Simulation summary

Calculations on the EI fragmentation ZnCl + e⁻ → Cl⁺ + Zn + 2e⁻ in the gas phase with B2GP-PLYP-D3(BJ)//ωB97X-D3(BJ) (remark: not checked against measurements) yield a thermodynamic threshold (T = 0 K) of 14.99 eV. With B2GP-PLYP-D3(BJ)//ωB97X-D3(BJ), we obtain for the electron-impact fragmentation of CoOCl gas into the cation CoCl⁺ and the atomic anion O⁻ (remark: not checked against measurements) a thermodynamic threshold (T = 0 K) of 11.71 eV. With r2SCAN-D4//ωB97X-D3(BJ), we obtain for the electron-impact fragmentation of MoF<sub>2</sub>Cl<sub>2</sub> gas into the cation MoF<sub>2</sub>Cl⁺ and the atomic anion Cl⁻ (remark: not checked against measurements) a thermodynamic threshold (T = 0 K) of 9.05 eV. Calculations on the gas-phase dissociative ionization e⁻ + Rh(allyl)(CO)2 → Rh(CO)2 + allyl⁺ + 2 e⁻ with ωB97M-V//ωB97X-D3(BJ) (remark: not checked against measurements) yield a thermodynamic threshold (T = 0 K) of 11.26 eV. Calculations on dissociative electron attachment to gas-phase ReBr yielding Br⁻ and Re with r2SCAN-D4//ωB97X-D3(BJ) (remark: not checked against measurements; a ground state's spin is unsure) yield a thermodynamic threshold (T = 0 K) of -0.17 eV. With B2GP-PLYP-D3(BJ)//ωB97X-D3(BJ), we obtain for the gas-phase ion-pair formation e⁻ + Sn(iPr)(NMe2)2 → Sn(NMe2)2⁻ + iPr⁺ + e⁻ (remark: not checked against measurements) a thermodynamic threshold (T = 0 K) of 7.52 eV. Calculations on the gas-phase dissociative ionization e⁻ + SiMe2(OSiMe3)2 → CH3Si(O)(CH3)OSi(CH3)3⁺ (rearranged) + SiMe3 + 2 e⁻ (parent molecule: octamethyltrisiloxane) with r2SCAN-D4//ωB97X-D3(BJ) (remark: not checked against measurements) yield a thermodynamic threshold (T = 0 K) of 11.50 eV. With PBE0-D3(BJ)//ωB97X-D3(BJ), we obtain for the gas-phase dissociative ionization e⁻ + SnMe3(NC4H8) → SnMe2(NC4H8)⁺ + CH3 + 2 e⁻ (ligand: pyrrolidino) (remark: not checked against measurements) a thermodynamic threshold (T = 0 K) of 8.61 eV. With ωB97M-V//ωB97X-D3(BJ), we obtain for the gas-phase dissociative electron attachment e⁻ + Ru(MeCp)(NH2) → Ru(NH2)⁻ + MeCp (remark: not checked against measurements; a ground state's spin is unsure; spin-contaminated) a thermodynamic threshold (T = 0 K) of 3.64 eV. With B2GP-PLYP-D3(BJ)//ωB97X-D3(BJ), we obtain for the gas-phase dissociative ionization e⁻ + Pt(C2H4)(CO)3 → Pt(CO)3 + C2H4⁺ + 2 e⁻ (remark: not checked against measurements) a thermodynamic threshold (T = 0 K) of 10.73 eV. With CCSD(T)//ωB97X-D3(BJ), we obtain for the gas-phase dissociative electron attachment e⁻ + GeH3(OMe) → GeH2(OMe) + H⁻ (remark: not checked against measurements) a thermodynamic threshold (T = 0 K) of 2.84 eV. Calculations on the gas-phase ion-pair formation e⁻ + CF3OCH3 → CF3O⁻ + CH3⁺ + e⁻ (parent molecule: methyl trifluoromethyl ether) with r2SCAN-D4//ωB97X-D3(BJ) (remark: not checked against measurements) yield a thermodynamic threshold (T = 0 K) of 9.55 eV. With ωB97M-V//ωB97X-D3(BJ), we obtain for the gas-phase dissociative ionization e⁻ + MnMe(CO)4 → Mn(CO)4⁺ + CH3 + 2 e⁻ (remark: not checked against measurements; far from the other functionals; a ground state's spin is unsure) a thermodynamic threshold (T = 0 K) of 8.80 eV. Calculations on the gas-phase dissociative electron attachment e⁻ + Co(allyl)(CO) → Co(allyl)⁻ + CO with CCSD(T)//ωB97X-D3(BJ) (remark: not checked against measurements; a ground state's spin is unsure) yield a thermodynamic threshold (T = 0 K) of 1.23 eV. With PBE0-D3(BJ)//ωB97X-D3(BJ), we obtain for the gas-phase dissociative ionization e⁻ + TiCl2(OEt) → TiCl2 + OEt⁺ (rearranged) + 2 e⁻ (remark: not checked against measurements) a thermodynamic threshold (T = 0 K) of 10.80 eV. With CCSD(T)//ωB97X-D3(BJ), we obtain for the gas-phase electron-impact dissociative ionization RuHF<sub>2</sub> + e⁻ → F⁺ + RuHF + 2e⁻ (remark: not checked against measurements; a ground state's spin is unsure) a thermodynamic threshold (T = 0 K) of 22.11 eV. With CCSD(T)//ωB97X-D3(BJ), we obtain for the gas-phase electron-impact dissociative ionization SnF<sub>2</sub>Cl + e⁻ → Cl⁺ + SnF<sub>2</sub> + 2e⁻ (remark: not checked against measurements) a thermodynamic threshold (T = 0 K) of 14.39 eV. Calculations on the gas-phase dissociative ionization e⁻ + ZrF2Cl → ZrF2 + Cl⁺ + 2 e⁻ with B2GP-PLYP-D3(BJ)//ωB97X-D3(BJ) (remark: not checked against measurements; a ground state's spin is unsure) yield a thermodynamic threshold (T = 0 K) of 18.29 eV. Calculations on the gas-phase ion-pair formation e⁻ + C5F12 → n-C4F9⁻ + CF3⁺ + e⁻ (parent molecule: perfluoropentane) with r2SCAN-D4//ωB97X-D3(BJ) (remark: not checked against measurements) yield a thermodynamic threshold (T = 0 K) of 10.79 eV. With ωB97M-V//ωB97X-D3(BJ), we obtain for the gas-phase ion-pair formation e⁻ + Hf(NMe2)(OH)2 → Hf(OH)2⁺ + NMe2⁻ + e⁻ (remark: not checked against measurements) a thermodynamic threshold (T = 0 K) of 9.84 eV. With r2SCAN-D4//ωB97X-D3(BJ), we obtain for the gas-phase dissociative electron attachment e⁻ + Ta(NEt)Cl3 → TaCl3 + NEt⁻ (remark: not checked against measurements; a ground state's spin is unsure) a thermodynamic threshold (T = 0 K) of 5.75 eV. Calculations on the gas-phase electron-impact dissociative ionization SiH<sub>2</sub>FCl + e⁻ → F⁺ + SiH<sub>2</sub>Cl + 2e⁻ with PBE0-D3(BJ)//ωB97X-D3(BJ) (remark: not checked against measurements) yield a thermodynamic threshold (T = 0 K) of 23.75 eV. With r2SCAN-D4//ωB97X-D3(BJ), we obtain for the gas-phase dissociative electron attachment e⁻ + SiMe2Br2 → SiMe2Br⁻ + Br (remark: not checked against measurements) a thermodynamic threshold (T = 0 K) of 2.62 eV. With B2GP-PLYP-D3(BJ)//ωB97X-D3(BJ), we obtain for the gas-phase dissociative ionization e⁻ + AlH2(nPr) → AlH(nPr) + H⁺ + 2 e⁻ (remark: not checked against measurements) a thermodynamic threshold (T = 0 K) of 17.08 eV. With r2SCAN-D4//ωB97X-D3(BJ), we obtain for the gas-phase dissociative ionization e⁻ + CuCp(PH3) → Cu(PH3) + Cp⁺ + 2 e⁻ (remark: not checked against measurements) a thermodynamic threshold (T = 0 K) of 11.83 eV. With PBE0-D3(BJ)//ωB97X-D3(BJ), we obtain for the gas-phase dissociative electron attachment e⁻ + OsOCl → OsCl⁻ + O (remark: not checked against measurements) a thermodynamic threshold (T = 0 K) of 4.17 eV. With r2SCAN-D4//ωB97X-D3(BJ), we obtain for the gas-phase electron-impact dissociative ionization CdF<sub>2</sub> + e⁻ → F⁺ + CdF + 2e⁻ (remark: not checked against measurements) a thermodynamic threshold (T = 0 K) of 21.94 eV. Calculations on the gas-phase electron-impact dissociative ionization e + Te(CF<sub>3</sub>)Cl → TeCl⁺ + CF<sub>3</sub> + 2e with PBE0-D3(BJ)//ωB97X-D3(BJ) (remark: not checked against measurements) yield a thermodynamic threshold (T = 0 K) of 10.81 eV. With r2SCAN-D4//ωB97X-D3(BJ), we obtain for the electron-impact fragmentation of TaOCl gas into the cation TaO⁺ and the atomic anion Cl⁻ (remark: not checked against measurements; a ground state's spin is unsure; lacks the spin-orbit correction) a thermodynamic threshold (T = 0 K) of 8.93 eV. Calculations on the gas-phase dissociative electron attachment e⁻ + MoCp2Cl2 → MoCpCl2⁻ + Cp with r2SCAN-D4//ωB97X-D3(BJ) (remark: not checked against measurements) yield a thermodynamic threshold (T = 0 K) of 0.72 eV. With ωB97M-V//ωB97X-D3(BJ), we obtain for the gas-phase dissociative ionization e⁻ + TaO(OH)3 → Ta(OH)3 + O⁺ + 2 e⁻ (remark: not checked against measurements) a thermodynamic threshold (T = 0 K) of 21.69 eV. Calculations on the gas-phase ion-pair formation e⁻ + SnPhCl3 → SnPhCl2⁺ + Cl⁻ + e⁻ with r2SCAN-D4//ωB97X-D3(BJ) (remark: not checked against measurements) yield a thermodynamic threshold (T = 0 K) of 7.56 eV.